When tetragonal Hf₂ZrPd [P4/mmm] is calculated with r2SCAN, the cell volume per atom is 20.2 Å^3/atom.
We ran r2SCAN on tetragonal CoAuAl₂ [P4/mmm] and found that its magnetic moment is 0.00 μ_B/atom.
We ran r2SCAN on orthorhombic Y₆Ni₂Al [Immm] and found that its width of the photon-energy range with hyperbolic dispersion is 0.00 eV and its ⟨ε2^inter⟩ (800–2500 nm) is 38.
When Mg2Ag7Zn2 [Imm2] is calculated with r2SCAN, the reflectance at a wavelength of 450 nm is 72 %, the reflectance at a wavelength of 550 nm is 81 %, the reflectance at a wavelength of 633 nm is 88 % and the reflectance at a wavelength of 650 nm is 88 %.
We ran r2SCAN+U+rVV10 on tetragonal Rb₂CoI₅ [I4mm] and found that its NN Co–I separation is 2.68 Å and its NN Rb–I separation is 3.81 Å.
When monoclinic TaVFe₂Sb₂ [Pm] is calculated with r2SCAN, the ⟨V_Bader⟩(Ta) is 15.4 Å^3, the ⟨V_Bader⟩(V) is 11.7 Å^3, the ⟨V_Bader⟩(Fe) is 14.2 Å^3 and the ⟨V_Bader⟩(Sb) is 22.5 Å^3.
We ran r2SCAN on orthorhombic Cu₁₁P₃ [Amm2] and found that its Cu 3d orbital occupancy per atom is 9.7, its EF-referenced center of mass of the occupied Cu 3d partial DOS is -3.46 eV, its P 3p orbital occupancy per atom is 4.2 and its EF-referenced center of mass of the occupied P 3p partial DOS is -5.05 eV.
When C22H16N2O2 [P-1] is calculated with r2SCAN+rVV10, the N 2p orbital occupancy per atom is 3.5 and the DOS-weighted average of E − E_VBM over occupied N 2p states is -6.81 eV.